With r2SCAN+rVV10, we obtain for CuRb2S4Ta (Fddd) a density ρ of 4.11 g/cc, a formation energy with respect to competing phases of -13 meV atom⁻¹ and an energy of cohesion of 4.58 eV per atom.
With r2SCAN, we obtain for the (10-12) face of C3GaTa4 (P3m1) a surface energy γ of 1.98 J m⁻².
With PBEsol, we obtain for Ta8TeTi (P4/nmm) (compare: mixture) a V_0 (PBEsol) of 18.43 Å^3/atom and an E_form at the PBEsol level of -0.126 eV per atom.
Calculations on AuBrTe2 (Cmcm) with optB86b-vdW yield a net magnetization of 0.00 μ_B/atom.
Calculations on Nb4PRh (I422) with r2SCAN yield a net magnetization of 0.00 μ_B/atom.
Calculations on CsHO6Ru2 (Cc) with r2SCAN yield a max. atomic moment of 1.21 μ_B and a magnetization of 0.00 T.
Calculations on Mg(OH)2·H2O (P21) with r2SCAN+rVV10 yield a ΔE_f of -1.56 eV per atom.
With r2SCAN+rVV10, we obtain for CsPaSe3 (Pnma) a V/N of 34.3 Å^3/atom.
With HSE06, we obtain for InNaTe2 (I4/mcm) a computed energy gap of 1.34 eV.
Calculations on NaNi2S4V (P-42m) with r2SCAN yield a V/N of 22.5 Å^3/atom.
With PBE, we obtain for YV2B6 (P6/mmm) a net magnetization of 0.00 μ_B/atom.
With PET-MAD, harmonic (on a structure that the potential relaxed and DFT didn't), we obtain for Cl4Cs2Hg (Ama2) a lowest Γ-point optical phonon frequency from a machine-learned potential (negative if imaginary) of 20 1/cm, a ML-potential frequency of the top Gamma-point phonon excluding the LO shift of 241 1/cm, a lowest vibrational wavenumber among modes that double the unit cell (machine-learned force field, negative when imaginary) of 5 1/cm, a frequency of the most unstable phonon mode with a machine-learned interatomic potential (negative, or 0 if all modes are stable) of 0 1/cm, a highest phonon frequency from a machine-learned interatomic potential of 244 1/cm and a mean phonon frequency ⟨ω⟩ (MLIP) of 96 1/cm.
With r2SCAN, we obtain for Na4SO5 (C2/c) a density ρ of 2.73 g/cc, a formation energy with respect to competing phases of 218 meV atom⁻¹ and an energy of cohesion of 3.73 eV per atom.
Calculations on CdCsPrTe3 (Cmcm) with PBE yield a ΔE_f of -1.12 eV per atom.
With r2SCAN, we obtain for MnNaSe2 (P3m1) a max. atomic moment of 3.99 μ_B, a magnetization of 0.47 T, a Fermi-level spin polarization magnitude of 100 % and an energy by which FM order is favored over the best competing order of 6 meV per magnetic atom.
Calculations on BeCuIr2Tb2 (C2/m) with the free ion's multiplets yield a free-ion μ_eff of the f ion at 300 K of 9.7 μ_B.